Calculated properties

Sc6CoSb2 in P-62m was studied in r2SCAN meta-GGA, where its electrons per atom (filled shells, Sc 3d) equals 1.9, its band centre from the Fermi level (filled shells, Sc 3d) equals -1.55 eV, its electrons per atom (filled shells, Co 3d) equals 7.9, its band centre from the Fermi level (filled shells, Co 3d) equals -1.91 eV, its electrons per atom (filled shells, Sb 5s) equals 1.6 and its band centre from the Fermi level (filled shells, Sb 5s) equals -10.07 eV.
NaCu2AmF8 in I422 was studied in r²SCAN+U, where its magnetisation equals 0.30 T.
C8H14N4S in P-1 was studied in HSE06 hybrid DFT, where its calculated least direct gap equals 4.49 eV and its calculated band gap with spin-orbit coupling equals 4.48 eV.
Within r²SCAN+U, Sr2CoMoO6 in P-1 is found to have a magnetic moment of 0.00 μB per atom.
Rb3Ce2AcSe6 in C2/m was studied in r²SCAN+rVV10, where its volume equals 33.9 Å³ per atom.
Within r²SCAN+rVV10, Rb3Na3CdI8 in R-3m is found to have a nearest neighbours (Cd–I) of 3.04 Å, a nearest neighbours (Na–I) of 3.21 Å and a nearest neighbours (Rb–I) of 3.59 Å.
Within r2SCAN meta-GGA, Ce3Sn5 in Cmcm is found to have a formation energy of -0.71 eV per atom.
monoclinic CeTaO4 in P21/c was studied in r²SCAN+U, where its electron mass (at 3° from c) equals 0.64 m_e, its electron mass (along b) equals 2.7 m_e and its electron mass (at 3° from the normal to the bc plane) equals 4.0 m_e.
Within r2SCAN meta-GGA, HoB2C2 in P4/mbm is found to have a nearest neighbours (B–C) of 1.52 Å and a nearest neighbours (Ho–C) of 2.66 Å.
HfTi4Se10 in P-3m1 was studied in r²SCAN+rVV10, where its states at the Fermi level equals 0.12 per eV per atom.
Within r2SCAN meta-GGA, Sr2Pd2Zn3 in C2/m is found to have a states at the Fermi level of 0.44 per eV per atom.
Within r²SCAN + spin-orbit coupling, Rb3SrCa2Cl9 in P-3m1 is found to have a valence spin splitting of 0.00 meV, a valence spin splitting coefficient α of 0.00 eV Å, a conduction spin splitting of 0.00 meV and a conduction spin splitting coefficient α of 0.00 eV Å.